Simulation summary

KNa3Ga4Se6 (C2/m), start: r²SCAN, carriers: electrons
functional: G₀W₀@r2SCAN, with spin-orbit coupling where it matters, at 300 K
G0W0 electron density-of-states effective mass: 0.24 mₑ